[HSE06 on r²SCAN geometries] amorphous In-Ga-Zn-O (In:Ga:Zn = 3:2:1), O atom (bonded to 1 In, 1 Ga and 1 Zn; 3.83 Å from the defect) at an O vacancy (charge 0; the missing O was bonded to 2 In and 1 Zn; nearest metals In at 1.6 Å, In at 2.3 Å, Ga at 2.8 Å, Zn at 2.9 Å and Ga at 3.4 Å) (remark: such values missed their lab check; a learned potential made the glass): C_Q(¹⁷O) = -5.29 MHz
[LAK on r²SCAN geometries] low-density a-InGaZnO4 (ρ = 5.53 g/cm³), Ga atom (neighbours O at 1.90, 1.93, 1.93 and 1.98 Å; H at 1.68 Å; nearest metal Zn at 3.03 Å; 1.68 Å from the defect) at an O vacancy holding one H (charge -1; as H on metal; the missing O was bonded to 2 In and 1 Ga; nearest metals In at 1.4 Å, In at 2.1 Å, Ga at 2.7 Å, Ga at 3.2 Å and Zn at 3.2 Å) (remark: such values missed their lab check; a learned potential made the glass; it may ionize in a larger cell; metals trap two of the electrons, and in HSE06 such forms are almost never as stable as charge +1): ⁷¹Ga quadrupole coupling constant (C_Q) = 12.9 MHz, asymmetry parameter of the nuclear quadrupole interaction = 0.12
[rev-vdW-DF2] SiH3F* dissociation to SiH3* + F* on the NiSi(111) surface exposing both Ni and Si (remark: not checked against measurements): reaction energy with each species adsorbed separately = -1.22 eV
[r²SCAN+rVV10] cation-anion co-doped m-Hf0.5Zr0.5O2 (P21/c), Al on 12.5% of cation sites, F on 6.25% of anion sites, stress-free, Hf14Zr14Al4O60F4 SQS supercell, one configuration: unit-cell angle β = 97.8 deg, average volume per cation = 34.24 Å3
[HSE06] Si, Mn on a lattice site, charge -1, spin 2, about Cs symmetry, nucleus: Si with 4 Si at 2.33 to 2.36 Å, 3.94 Å from the atom with the most spin (remark: may be spin-contaminated; the isotropic part lacks core polarization): ²⁹Si A-tensor principal component of least magnitude = -5.27 MHz, ²⁹Si principal hyperfine coupling constant (intermediate in magnitude) = -5.30 MHz, silicon-29 hyperfine interaction along the principal axis of strongest coupling = -7.07 MHz
[r²SCAN+rVV10] amorphous Si2N2O with 1.7 NH2, 3.4 OH and 3.4 NH per nm², reaction O-H* + GeH4 → O-GeH3* + H2, 1.18 nm² cell (remark: not checked against measurements; its edge-sharing tetrahedra may be unusually reactive; one patch of a glass that a learned potential made; the slab has a lower form): reaction energy from the separated reactants to the adsorbed products = -0.21 eV, reaction energy between isolated reactants and isolated products = -0.15 eV, energy required to desorb the gaseous product = 0.06 eV
[PBEsol + non-self-consistent spin-orbit coupling on rescaled r²SCAN geometries] Si2W (space group I4/mmm, no. 139), free-standing 1.36 nm thick (110) film, 6 monolayers, 300 K, transport along [1-1-1] (remark: not checked against measurements): ballistic Landauer conductance per unit width at μ − EF = -0.2 eV = 7.56 G₀/nm, ballistic Landauer conductance per unit width at μ − EF = -0.1 eV = 7.40 G₀/nm, ballistic Landauer conductance per unit width at μ − EF = +0.1 eV = 5.82 G₀/nm, ballistic Landauer conductance per unit width at μ − EF = +0.2 eV = 5.69 G₀/nm
[ωB97M-V//r²SCAN+rVV10] β-ZrF4(100) with one added ZrF4 unit, reaction ZrCl4* → ZrCl4(g) at the added Zr atom (originally bonded to 6 F), 1.54 nm² cell (remark: not checked against measurements; a state may be metastable): desorption energy of the etching product = 1.47 eV